Ti2IrSi3 (P4/mmm), on the lattice of Ru2IrSi3 by PBEsol → near-Fermi-level density of states (DOS, window half-width ≈ 0.2 eV) 0.854 states/eV per atom, ħω_p (directional average) 4.513 eV, intraband plasma frequency ωp (E ∥ ab) 4.816 eV, Drude ħω_p (c-axis component) 3.838 eV, direction-averaged ρλ 9.564 10⁻¹⁶ Ω m², (ρλ)_ab 8.210 10⁻¹⁶ Ω m²